Zr₄N₃ (space group I4/mmm, no. 139), neutral Nᵢ center, supercell of 35 atoms; OFR2; density of states within about 0.4 eV of the Fermi level: 0.417 states/eV per atom
PtNi₂Sn₄ (space group R3̄m, no. 166), neutral v_Sn center (10-fold site), supercell of 28 atoms; r2SCAN+SOC; density of states within about 0.4 eV of the Fermi level: 0.381 states/eV per atom
Nb₄WSe₁₀ (space group Cm, no. 8), neutral v_Se center (site 6 of 10), supercell of 45 atoms; HSE06; density of states within about 0.4 eV of the Fermi level: 0.469 states/eV per atom
Rh5Ge7 (space group I4mm), neutral Rh vacancy (5-fold site), 36-atom cell; GGA-PBEsol (remark: doubtful: the average over energy may be far from the value at the Fermi level itself, and can even change the other way); density of states within about 0.4 eV of the Fermi level: 0.448 states/eV per atom
LaScC (space group Pmmn, no. 59); HSE06; density of states within about 0.4 eV of the Fermi level: 0.598 states/eV per atom
MnGaGe (space group P4/nmm, no. 129), Pb_Ge center, sublattice concentration 1/8; GGA-PBEsol; density of states within about 0.4 eV of the Fermi level: 0.574 states/eV per atom; spin polarisation near the Fermi level: -36.74 %; net spin moment of the cell: 13.32 μB; largest spin moment on one atom: 1.898 μB
Pd2Au8Ag (space group C2/m); rev-vdW-DF2; density of states within about 0.4 eV of the Fermi level: 0.322 states/eV per atom
TiNi3Zn2 (space group P-3m1), Co substituting for Ni (next to 1 Ti and 7 Zn), 4.17% Co; GGA-PBEsol; density of states within about 0.4 eV of the Fermi level: 0.694 states/eV per atom
GeSi₆C (space group R3m, no. 160); HISS; density of states within about 0.4 eV of the Fermi level: 0.017 states/eV per atom
NpS (space group Fm-3m); PBEsol+D3(BJ)-ATM; density of states within about 0.4 eV of the Fermi level: 2.820 states/eV per atom; spin polarisation near the Fermi level: 78.53 %; largest spin moment on one atom: 3.255 μB; vs observed: ordered moment = 0.9 μB (NaCl type, for Np)
Ba₃Sc₂O₇ (space group I4/mmm, no. 139), neutral v_Ba center (9-fold site), supercell of 60 atoms; GGA-PBEsol (remark: doubtful: a missing or small moment may come from starting with too little spin, or none); density of states within about 0.4 eV of the Fermi level: 0.994 states/eV per atom
Ti₃AuH₃ (space group Pm3̄n, no. 223), neutral v_Au center, supercell of 28 atoms; v2-sregTM; density of states within about 0.4 eV of the Fermi level: 0.693 states/eV per atom